DFT results

Formula, Space group, System, Functional, Remark, Result
Co₉S₈ (nonacobalt octasulfide), "I4/mmm, tetragonal", "iodine-on-sulfur substitution (4-fold site), 1-in-16 replacement", DFT-PBE, -, substitution energy 2.49 eV
InGaPAs, R3m, "(11-20) surface, 4.0 Å film", DFT-HSE06, -, calculated band gap 2.40 eV
Na₃AsS₄ (sodium thioarsenate), "I4̄3m, cubic", "(001) slab, 14.0 Å thin film", DFT-PBEsol, -, mean distance to the nearest neighbour 2.434 Å; distance between the film's outermost nuclei 13.11 Å; shortest distance between two atoms 2.176 Å
TiCrC₂, "R3̄m, rhombohedral", -, DFT-PBE, doubtful, energy of formation -0.40 eV/atom
L11 PtCu, "R3̄m, rhombohedral", "(112̄0) slab, 9.6 Å thin film", DFT (LDA), doubtful: it includes the strain energy of another functional's geometry, surface energy 2.65 J/m2
VAs (vanadium arsenide), "P6₃/mmc, hexagonal", -, DFT-PBE, -, density of states within about 0.4 eV of the Fermi level 0.722 states/eV per atom
ordered Ga₀.₂Al₀.₈As, "Imm2, orthorhombic", -, MACE-MPA-0 (machine-learned potential), -, energy of formation -0.46 eV/atom
VO₂ (vanadium dioxide), -, "thin film exposing the (100) face, ~9 Å thick", DFT-PBE, -, density of states within about 0.2 eV of the Fermi level 0.405 states/eV per atom; spin polarisation near the Fermi level 98.59 %; largest spin moment on one atom 1.347 μB